Simulation summary

1. monoclinic Sr5Pt4 (space group C2/m): r²SCAN (remark: doubtful: the result may have an error that comes from the set-up or the analysis) mean distance from the Sr site to its first shell of neighbours 3.204 Å